With DD-PBE0 on HSE06 geometries, we obtain for the Y(Zr)–Mg(Zr) center in monoclinic zirconia (charge 0, spin 1/2, about C1 symmetry, nucleus: O with 1 O at 1.32 Å, 1 Mg at 2.30 Å and 1 Zr at 2.32 Å, with the most spin) (remark: the sign means little, as η is near 1) an eQV_zz/h at the ¹⁷O nucleus of 15.1 MHz. Calculations on the Si(Al)–Hf(Al) center in α-alumina (charge +1, spin 1/2, about C3 symmetry, nucleus: O with 1 Si at 1.68 Å and 3 Al at 1.91 to 2.10 Å, 1.68 Å from the atom with the most spin, mean of 3 alike) with r2SCAN on HSE06 geometries (remark: this charge is never the stable one) yield an eQV_zz/h at the ¹⁷O nucleus of -3.37 MHz and a spin density integrated over the atom's Voronoi cell of 0.023 electrons.